Computed values

With DFT-PBEsol, we obtain for ordered HfSn0.5Si0.25Ge0.25O4 (P-4m2) a calculated density of 7.535 g/cm3, a mean nearest-neighbor separation of 1.862 Å, a unit-cell parameter a of 6.690 Å, a c lattice constant of 6.440 Å, a mean Si–neighbor distance (4 nearest neighbors) of 1.655 Å and a mean Ge–neighbor distance (4 nearest neighbors) of 1.762 Å.

Calculations on ordered Sn0.5Ge0.5WO5 (Pm) with DFT-PBE yield a calculated density of 4.699 g/cm3, a mean nearest-neighbor separation of 1.864 Å, a unit-cell parameter a of 6.146 Å, a b of 3.755 Å, a c lattice constant of 11.08 Å and a conventional unit cell angle β of 96.46 °.

Calculations on Mo8MnCoPt2Ni4 (I4/mmm) with DFT-PBEsol yield a calculated density of 11.77 g/cm3, a mean nearest-neighbor separation of 2.601 Å, a unit-cell parameter a of 5.273 Å, a c lattice constant of 15.29 Å, a mean Co–neighbor distance (12 nearest neighbors) of 2.613 Å and a mean Mn–neighbor distance (12 nearest neighbors) of 2.603 Å.

Calculations on ordered Na0.5Li0.5Ta0.5Nb0.5O3 (R3) with DFT-PBEsol yield a calculated density of 5.868 g/cm3, a mean nearest-neighbor separation of 1.975 Å, a unit-cell parameter a of 5.336 Å, a c lattice constant of 13.76 Å, a mean Ta–neighbor distance (6 nearest neighbors) of 1.992 Å and a mean Nb–neighbor distance (6 nearest neighbors) of 1.991 Å.